[WC] Ti2Se in P4/nmm: average DOS within approximately ±0.2 eV of the Fermi level = 0.999 states/eV per atom
[HSE06 hybrid DFT] B4P2AsSb in R3m, at a pressure of 3 GPa: theoretical VBM–CBM gap = 0.84 eV
[vdW-DF3-opt2] TiNbVW in F-43m, -1.5% biaxial strain in the (001) plane: average DOS within approximately ±0.2 eV of the Fermi level = 1.618 states/eV per atom, mean Fermi velocity ⟨vF⟩ = 3.913 10⁵ m/s, strain energy = 5.733 meV per atom, mean biaxial stress (tension positive) = -4.031 GPa
[MACE-MPA-0 (machine-learned potential)] Ga5AlN6 in Cmmm, +2% biaxial strain in the (001) plane: strain energy = 5.928 meV per atom, mean biaxial stress (tension positive) = 4.732 GPa